1. 3C-aluminium nitride(110), 10.8 Å film: PBEsol E_vac − E_CBM 3.07 eV; vs measured: AlN (P63mc): electron affinity = 1.9 eV
2. Se8TiWZr2 in C2/m: rev-vdW-DF2 cell volume per atom 22.7 Å³ per atom
3. WMo2Si6 in C222: SevenNet-0 (machine-learned potential) Hill shear modulus 38.68 GPa, modulus of elasticity (Hill average) 109.0 GPa, polycrystalline Poisson's ratio ν (Hill average) 0.408, speed of sound (longitudinal, polycrystalline) 5.816 km/s, polycrystalline shear wave velocity 2.288 km/s, θD from elastic constants 323.5 K
4. GeO8Sn3 in Pmmm, F(i)⁰ center, 24-atom cell, from the pure elements: PBEsol E_form 1.07 eV